Simulation summary

Mg₈LaSb₆ (R3̄); optB86b-vdW; DOS near EF (about ±0.4 eV): 0.228 states/eV per atom